DFT results

Q: What does PET-OMAD-S (machine-learned potential) give for orthorhombic VPt2Si3 (Pmc2_1) (under biaxial strain of +2.4% in the (001) plane, other dimensions fixed)?
A: The energy relative to the unstrained structure is 20.65 meV per atom and the mean biaxial stress (tension positive) is 9.225 GPa.

Q: What does DFT (PBE) give for FeSi-type RuSi (P213) (+1.5% uniaxial strain along [111])?
A: The energy relative to the unstrained structure is 3.020 meV per atom and the uniaxial normal stress (compression negative) is 4.851 GPa.

Q: What does MACE-MPA-0 (machine-learned potential) give for monoclinic ordered Mg0.5Zn0.5O (C2/m) (uniaxially strained by -1.2% along [100])?
A: The energy relative to the unstrained structure is 1.121 meV per atom and the uniaxial normal stress (compression negative) is -3.018 GPa.

Q: What does DFT (PBE) give for a sheet of BiNbS2Se2 (+3% biaxial strain in its plane)?
A: The energy relative to the unstrained structure is 14.42 meV per atom and the mean normal membrane stress (tension positive) is 1.627 N/m.

Q: What does DFT (PBE) give for rhombohedral ordered InP0.8As0.2 (R3m) (biaxially strained by +3% in the (0001) plane)?
A: The energy relative to the unstrained structure is 17.37 meV per atom and the mean biaxial stress (tension positive) is 3.277 GPa.

Task: estimate the MACE-MPA-0 (machine-learned potential) result for a two-dimensional (2D) nanosheet of MoS2 (molybdenum disulfide) (biaxial in-plane strain ε = +2.4%).
Answer: energy relative to the unstrained structure 19.54 meV per atom and mean normal membrane stress (tension positive) 4.082 N/m

Task: estimate the SevenNet-0 (machine-learned potential) result for rhombohedral RuCo3Si8 (R-3m) (biaxially strained by +1.2% in the (0001) plane).
Answer: energy relative to the unstrained structure 1.193 meV per atom and mean biaxial stress (tension positive) 1.137 GPa

Task: estimate the SevenNet-0 (machine-learned potential) result for tetragonal Ti2V2Mn2FeCo (P4mm) (uniaxial [001] strain of +2%, laterally clamped).
Answer: energy relative to the unstrained structure 4.322 meV per atom and uniaxial normal stress (compression negative) 5.320 GPa